DFT results

Task: estimate the transition-state theory on r2SCAN+rVV10 result for the reaction O-H* + NiCp2 → O-Ni(C5H5)* + CpH (first ligand exchange) on hydroxylated alpha-Al2O3 (0001) surface with 15.3 bridging OH groups per square nanometre (surface supercell of 1.37 nm²) (remark: this method missed its lab check on barriers).
Answer: log10 of the rate coefficient in s⁻¹ for crossing the barrier out of the adsorbed state at 100 °C -12.8, log10 of the rate coefficient in s⁻¹ for crossing the barrier out of the adsorbed state at 200 °C -7.3, log10 of the rate coefficient in s⁻¹ for crossing the barrier out of the adsorbed state at 300 °C -3.8 and log10 of the rate coefficient in s⁻¹ for crossing the barrier out of the adsorbed state at 400 °C -1.2

Q: What does transition-state theory on rev-vdW-DF2//r2SCAN+rVV10 give for the reaction N-H* + GeF4 → N-GeF3* + HF (first ligand exchange) on NH2/NH-terminated β-Si3N4(0001) (6.0 and 6.0 nm⁻², respectively) (simulation cell of area 1.50 nm²) (remark: r2SCAN+rVV10 missed its lab check on barriers; the products lie above the transition state)?
A: The common logarithm of the rate coefficient in s⁻¹ for reaction from the adsorbed state at T = 100 °C is 2.7, the common logarithm of the rate coefficient in s⁻¹ for reaction from the adsorbed state at T = 200 °C is 4.9, the common logarithm of the rate coefficient in s⁻¹ for reaction from the adsorbed state at T = 300 °C is 6.3 and the common logarithm of the rate coefficient in s⁻¹ for reaction from the adsorbed state at T = 400 °C is 7.4.

Q: What does transition-state theory on HSE06-D3(BJ)//r2SCAN+rVV10 give for the reaction O-H* + O-AlMe2* → (O)2AlMe* + CH4 (later ligand exchange; following O-H* + AlMe3 → O-AlMe2* + CH4; the grafted Al is bonded to one O and one OH of the surface) on α-cristobalite SiO2(101) surface with 4.9 single silanol groups/nm² (simulation cell of area 1.63 nm²) (remark: r2SCAN+rVV10 missed its lab check on barriers)?
A: The log_10 of the elementary rate constant k in s⁻¹ for passage over the barrier at T = 100 °C is 6.5, the log_10 of the elementary rate constant k in s⁻¹ for passage over the barrier at T = 200 °C is 8.0, the log_10 of the elementary rate constant k in s⁻¹ for passage over the barrier at T = 300 °C is 9.0 and the log_10 of the elementary rate constant k in s⁻¹ for passage over the barrier at T = 400 °C is 9.7.

Q: What does transition-state theory on rev-vdW-DF2//r2SCAN+rVV10 give for the etch step (*Si)Si(OH)3 + H2O(g) + H2O(g) → *SiH + H2O(g) + Si(OH)4(g) (H2O breaking the last Si-Si back bond, with a second H2O as the proton's relay; once the site has reacted with 2 H2O) on Si(110), with one H on each top Si atom (1.25 nm² cell) (remark: r2SCAN+rVV10 missed its lab check on barriers; a lower path may exist; in some methods the barrier is that of a needless saddle; the relay never takes the proton)?
A: The common logarithm of the rate coefficient in s⁻¹ for crossing the barrier from the adsorbed state at 25 °C is -10.1, the common logarithm of the rate coefficient in s⁻¹ for crossing the barrier from the adsorbed state at 250 °C is -0.6 and the common logarithm of the rate coefficient in s⁻¹ for crossing the barrier from the adsorbed state at 600 °C is 4.4.